ScPbIO6 (P312), (11-20) surface plane, 5.4 Å thin film; r2SCAN; theoretical energy band gap: 2.60 eV